Within RPBE, Be diffusion along the Rh(111)/Ti-terminated TiN(111) coincidence interface (periodic interface cell with 16:13 surface cells, 13.9° between the lattices, TiN strain -0.4% × -0.4%) (remark: the same calculation in r2SCAN missed its lab check; an idealized interface; metastable, as the host can rebuild around the defect) is found to have a ΔE$_{seg}$ (reference: most stable solute site in bulk Rh, negative = segregation favored) of -0.06 eV. Within r²SCAN, P diffusion along the Σ3 (112)[1-10] symmetric tilt grain boundary in fcc Rh (remark: this method missed its lab check) is found to have a ΔE$_{seg}$ (reference: most stable solute site in bulk Rh, negative = segregation favored) of -1.41 eV.